1. CF₂ adsorbed on hydroxylated wurtzite ZnO(0001) with 5.6 bridging OH per nm², coverage 0.92 per nm², reacted: split into CF (on O and Zn) and F (on Zn), 1 C-F bond opened: r2SCAN+rVV10 (remark: not checked against measurements; the slab has an unscreened polarization field; other products may be lower) reaction energy for chemisorption from the gas, with reaction at the surface (negative = exothermic) -3.87 eV
2. bare (0001) surface of α-Al₂O₃, N atom (bonded to 2 C and Hf) of intact adsorbed Hf(NEtMe)4, adsorbed at a surface density of 0.73 × 10¹⁴ per cm²: HSE06 ΔSCF on r2SCAN+rVV10 geometries (remark: its lab check passed, but had no case like this) N 1s BE (vs. E_vac of the adsorbate-free surface, one-point calibration to experiment) 402.54 eV